## Cd2STe (space group P3m1)
PBE results
density: 5.154 g/cm³
average nearest-neighbor distance: 2.647 Å
unit-cell edge length a: 4.434 Å
c-axis lattice parameter: 7.276 Å
mean S–neighbor distance (4 nearest neighbors): 2.633 Å

## In3PSb2 (space group P3m1)
WC results
density of states within about 0.4 eV of the Fermi energy: 0.067 states/eV per atom

## Cd4S2SeTe (space group I-42m)
PBEsol results
unit-cell edge length a: 6.065 Å
c-axis lattice parameter: 12.10 Å
density: 5.375 g/cm³
average nearest-neighbor distance: 2.591 Å
mean Cd–neighbor distance (4 nearest neighbors): 2.627 Å

## CuPt-ordered AsGa2P
PBEsol results
formation energy per atom: -0.4 eV per atom

## MoSe2 (molybdenum(IV) selenide), atomically thin sheet, bilayer, 0° twist, Se atop Se
rev-vdW-DF2 results
unit-cell edge length a: 3.299 Å
average nearest-neighbor distance: 2.538 Å
out-of-plane distance between the outermost atoms: 10.50 Å
vertical separation of the two layer centers: 7.145 Å

## MgCdZn2O4 (space group Pm), 2 + 2 superlattice
HSE06 results
theoretical E_g: 2.2 eV

## BrCuO2Sr2 (space group R-3m)
LDA results
remark: doubtful
hole effective mass (harmonic mean over directions): 7.220 m₀

## NbO2F (niobium dioxide fluoride) (space group P4/mmm)
PBEsol results
density: 3.959 g/cm³
average nearest-neighbor distance: 1.953 Å
unit-cell edge length a: 3.849 Å
c-axis lattice parameter: 4.074 Å
mean Nb–neighbor distance (6 nearest neighbors): 1.962 Å
lab value: NbO2F (Pm-3m): density 4 g/cm³

## SSe2TeZn4 (space group I-42m)
MACE-MPA-0 (machine-learned potential) results
Voigt–Reuss–Hill shear modulus: 25.87 GPa
VRH-averaged elastic modulus E: 67.18 GPa
C11: 79.50 GPa
C12: 45.27 GPa
C13: 45.26 GPa
C33: 70.29 GPa

## tantalum niobium carbide TaNbC2 (space group Pmma)
PET-OMat-S (machine-learned potential) results
cell volume per atom: 11 Å3/atom

## Ti3Al (trititanium aluminide) (space group P63/mmc)
PBE results
density of states within about 0.4 eV of the Fermi energy: 0.983 states/eV per atom

## Zr2Ta2C2PN (space group P4/mmm), 1 + 1 superlattice
LAK results
remark: doubtful: it includes the strain energy of another functional's geometry
formation energy per atom: -0.7 eV per atom

## zirconium hafnium germanide ZrHfGe2 (space group Pmmm)
MS2 results
remark: doubtful: it includes the strain energy of another functional's geometry
formation energy per atom: -0.6 eV per atom

## CaF4I4PbSn2 (space group P4mm), superlattice, 2/2 stacking
LDA results
cell volume per atom: 24 Å3/atom

## gallium aluminum indium phosphide Ga2AlInP4 (space group P-42m), superlattice, 1/1 stacking
PET-OMAD-S (machine-learned potential) results
cell volume per atom: 21 Å3/atom

## CdCl2, sheet, two layers, parallel, Cl over Cd
LDA results
electron affinity: 4.3 eV

## titanium nickel cobalt silicide TiNiCo2Si2 (space group Pmc21), superlattice, 1/1 stacking
PET-OMat-S (machine-learned potential) results
Θ_D (elastic): 478.2 K

## AsGaInN (space group P3m1)
r2SCAN results
density of states within about 0.4 eV of the Fermi energy: 0.079 states/eV per atom

## ZnHgSTe (space group P3m1)
LDA results
density: 6.867 g/cm³
average nearest-neighbor distance: 2.426 Å
unit-cell edge length a: 4.175 Å
c-axis lattice parameter: 6.816 Å
mean Zn–neighbor distance (4 nearest neighbors): 2.508 Å

## C2HfN2Nb2Ti (space group P3m1), superlattice, 2/2 stacking
LDA results
density of states within about 0.4 eV of the Fermi energy: 0.262 states/eV per atom

## Cl2F2TiZr (space group P-3m1), superlattice, 2/2 stacking
LDA results
formation energy per atom: -2.1 eV per atom

## magnesium cadmium zinc sulfide MgCdZn2S4 (space group P3m1), superlattice, 2/2 stacking
MACE-MPA-0 (machine-learned potential) results
cell volume per atom: 22 Å3/atom

## PbBrCl (lead bromide chloride) (space group Cmmm), superlattice, 1/1 stacking
LDA (VWN) results
hole effective mass (harmonic mean over directions): 1.121 m₀

## Ce2I2Te, atomically thin sheet, bilayer, 0° twist, I atop Te
PBE+D3(BJ) results
E_vac − E_F: 3.8 eV